| Compound | Space group | Functional | Result |
|---|---|---|---|
| Zn4KSbO7 | P6_3mc | DFT-HSE06 | calculated lowest direct bandgap 2.88 eV; calculated band gap with SOC 2.88 eV; calculated E_g^dir (with SOC) 2.89 eV |
| C12H12Cl4Cu2N6 | C2/c | r²SCAN+rVV10 shifted to the HSE06 gap | refractive index in the long-wavelength limit 1.85; electronic part of the relative permittivity (ε_el) 3.41; index of refraction n for 589 nm light 1.91; long-wavelength birefringence 0.318; birefringence at 589 nm 0.371; V_d 15 |
| Au2CuNi | Cmmm | DFT-r2SCAN | density of states at the Fermi energy including spin-orbit interaction 0.33 per eV per atom |
| CaTiO3 | P4mm | DFT-r2SCAN | Ti quadrupolar coupling constant C_Q (absolute value) 12.8 MHz; highest-frequency Ti NQR line 2.74 MHz |